Simulation summary

zirconium cobalt silicide (ZrCoSi) (P4/nmm); SCAN; density of states within about 0.4 eV of the Fermi level 0.624 states/eV per atom